We ran PBEsol on HSE06 geometries on a pair made of a Ti dopant on a Zr site and a Mg dopant on a Zr site in monoclinic zirconium oxide (charge -1, spin 1/2, about C1 symmetry, nucleus: Zr with 7 O at 2.06 to 2.26 Å, 2.26 Å from the atom with the most spin) (remark: this charge is never the stable one; the isotropic part lacks core polarization) and found that its ⁹¹Zr dipolar hyperfine term T (A∥ = a<sub>iso</sub> + 2T) is 0.21 MHz.
We ran r2SCAN+rVV10 on the band of the bend of NH bonded to Hf and N (the lower in wavenumber of 2 such; one mode per cell) at the reacting site after the step O-HfCl3* + Me2NNH2 → O-HfCl2(NHNMe2)* + HCl (earlier: HfCl4 binds at O-H and loses Cl as HCl) on α-cristobalite SiO<sub>2</sub>(101) surface with 4.9 single silanol groups per nm² (1.6 nm² cell) (remark: not checked against measurements; the product may have lower forms; less sure, as it couples to atoms that were held) and found that its infrared intensity per cell for polarization perpendicular to the surface is 38 km/mol.
We ran r2SCAN on a pair made of a B dopant on a Si site and an Al dopant on a Si site in 4H-carborundum (in its lowest form at each charge) (remark: not checked against measurements) and found that its relaxation volume for q = -1, E<sub>F</sub> at the VBM is -0.1 Å3, its relaxation volume of the defect with charge -1, electron chemical potential at the CBM is -0.5 Å3, its ∂E^f/∂ε<sub>biax</sub>, (001) plane, tensile ε > 0, q = -1, E<sub>F</sub> = VBM is 13 meV/%, its lowest slope of formation energy vs. tensile strain among defect orientations, uniaxial stress along [100], charge -1, Fermi level at the valence band maximum is -8 meV/% and its maximum strain derivative of the defect formation energy over orientations, uniaxial tension along [100], charge state -1, Fermi level at the VBM is 33 meV/%.
When As on O's site in bixbyite In2O3 (Ia-3) (net spin 0 μB at charge +5 and 1 μB at charge +4, in a metastable form at charge +5) is calculated with HISS (remark: it has rearranged away from the named sites; one charge is never the lowest (negative U); an unsure charge correction; one vibration describes it poorly; the host also self-traps holes; from an extrapolated curve; such barriers missed their lab check, and real ones can be far lower), the Marcus-theory energy barrier to hole capture, initial charge +4 is 0.00 eV.